First-principles data

| Crystal | Space group | Method | Bulk modulus [GPa] | experiment |
|---|---|---|---|---|
| AgFe3 | Pm-3m, no. 221 | DFT-PBEsol | 180 | - |
| rock-salt hafnium nitride | Fm-3m, no. 225 | DFT (r2SCAN) | 284 | bulk modulus 306 GPa (rock salt) |
| NbAu3Se4 | P-43m, no. 215 | DFT (r2SCAN) | 34 | - |
| SnZrS2Se2 | Pm, no. 6 | rev-vdW-DF2 | 31 | - |
| BiSr2Cs5Sb2 | I4mm, no. 107 | PET-OMat-S+D3(BJ) (machine-learned potential) | 16 | - |
| simple cubic selenium | Pm-3m, no. 221 | MACE-MPA-0 (machine-learned potential) | 68 | Se (P3121): bulk modulus 9.097 GPa |
| ordered Na0.5K0.5H | P4/mmm, no. 123 | DFT-PBEsol | 19 | - |
| Fe5PtNi4 | Pmmm | DFT-PBE | 190 | - |
| ordered In0.5Al0.5N | Pmn21, no. 31 | DFT (LDA) | 172 | - |
| NbZr2CN2 | Imm2, no. 44 | SevenNet-l3i5 (machine-learned potential) | 238 | - |
| ordered Hf0.75Zr0.25 | P-6m2, no. 187 | PET-OMat-S (machine-learned potential) | 102 | - |
| Ni7PtCo2Fe2 | Pmm2, no. 25 | EAM (force field) | 172 | - |
| AuCoSi2 | Pmn21, no. 31 | PET-OMat-S (machine-learned potential) | 145 | - |
| ordered Ga0.5AlIn0.5O3 | Pm, no. 6 | MACE-MPA-0 (machine-learned potential) | 184 | - |
| rock-salt NbC | Fm-3m | revPBE | 298 | bulk modulus 320 GPa (298 K, isothermal) |
| cubic CsPbF3 | Pm-3m | DFT-PBE | 39 | - |
| Ag2CuSn | P21/m | PET-MAD-S 1.6 (machine-learned potential) | 88 | - |
| Si3Ge2Sn | Imm2, no. 44 | PET-OMAD-S (machine-learned potential) | 69 | - |
| Zn2Cd2S3Se | Cm | Stillinger-Weber (force field) | 68 | - |
| Li2AlInTe4 | I-4 | DFT-PBEsol | 28 | - |
| AlTiO3 | R3c, no. 161 | DFT-PBEsol | 219 | - |
| TiGeSi2N4O2 | P1 | DFT-PBE | 101 | - |
| ordered Hf0.5Zr0.5O2 | C2/m, no. 12 | DFT-PBE | 176 | - |
| WTiO5 | Pmn21, no. 31 | PET-MAD-S 1.6 (machine-learned potential) | 142 | - |